Crystal  Symmetry  System  Method  Remark  Result
Ru  P63/mmc  cleavage through a sheet of Cu on Ru sites in the (0001) plane, 7.9 Cu per nm² or 1 per 2 primitive cells of the plane, neutral cell, cut between atomic planes 2.13 Å apart  r2SCAN  r2SCAN probably overstates the clean faces' magnetism  largest magnetic moment on any atom after rigid separation by 0.45 Å 0.60 Bohr magnetons; largest magnetic moment on any atom after rigid separation by 0.55 Å 0.62 Bohr magnetons; largest magnetic moment on any atom after rigid separation by 0.65 Å 0.64 Bohr magnetons; largest magnetic moment on any atom after rigid separation by 0.9 Å 0.64 Bohr magnetons; largest magnetic moment on any atom after rigid separation by 1.4 Å 0.67 Bohr magnetons; largest magnetic moment on any atom after rigid separation by 2.2 Å 0.87 Bohr magnetons
outward N diffusion at Al-terminated θ-CuAl2(001)  -  weakest-bound of 7 N adatoms per supercell (9.6 atoms/nm²), from its preferred site 2.15 to 5 Å below the surface to its preferred subsurface site in the top 2.15 Å, others still adsorbed  rev-vdW-DF2 + harmonic transition-state theory  not checked against measurements; the layer reconstructs the surface, and other reconstructions may be lower; a whole plane shifted sideways, so it may depend on the slab's size; metastable, as a structure with another adatom moved lies lower; a lower minimum on the inner side makes the barrier from there higher; the saddle leads to a state with another adatom moved  log₁₀(k/s⁻¹) at 200 °C 0.6; log₁₀(k/s⁻¹) at 300 °C 2.8; log₁₀(k/s⁻¹) at 400 °C 4.3